Within GGA-PBEsol, substitutional aluminum on the cobalt site (Al_Co) (next to 4 Co and 8 Ir) in Ir5Co3 in Cmmm, #65 (1 out of 12) is found to have an electronic density of states near the Fermi level (within about 0.4 eV) of 1.268 states/eV per atom, a spin polarization around the Fermi energy of -0.77 %, a net spin magnetic moment per cell of 7.334 μ_B and a maximum spin magnetic moment on a single atom of 1.398 μ_B.
Within GGA-PBEsol, substitutional silicon on the nitrogen site (Si_N) (next to 3 Ga and 1 In) in InGa3N3As in Cm, #8 (1 out of 12) is found to have an electronic density of states near the Fermi level (within about 0.4 eV) of 0.090 states/eV per atom.
Ta3W3C2N4 in P3m1, #156 was studied in r2SCAN+SOC, where its electronic density of states near the Fermi level (within about 0.4 eV) equals 0.166 states/eV per atom.
Within HSE, substitutional gold on the palladium site (Au_Pd) (next to 5 Al and 7 Pd) in Pd5Al3 in Pbam, #55 (1 out of 20) is found to have an electronic density of states near the Fermi level (within about 0.4 eV) of 0.282 states/eV per atom.
A neutral hafnium self-interstitial (Hf_i) in Hf6FeGe2 in P31m, #157 (supercell of 27 atoms) was studied in r2SCAN+SOC, where its electronic density of states near the Fermi level (within about 0.4 eV) equals 0.773 states/eV per atom.
Within r2SCAN+rVV10+SOC, substitutional sulfur on the selenium site (S_Se) in NiCo2Se4 in I41/amd, #141 (1 out of 16) is found to have an electronic density of states near the Fermi level (within about 0.4 eV) of 0.526 states/eV per atom.
Within HSE, neutral antisite gold on the bismuth sublattice (Au_Bi) in MgAu5Bi in P4/mmm, #123 (supercell of 28 atoms) is found to have an electronic density of states near the Fermi level (within about 0.4 eV) of 0.299 states/eV per atom.
Ti3VTe6 in R-3, #148 was studied in GGA-PBEsol, where its electronic density of states near the Fermi level (within about 0.4 eV) equals 0.718 states/eV per atom, its spin polarization around the Fermi energy equals 11.73 % and its maximum spin magnetic moment on a single atom equals 1.679 μ_B.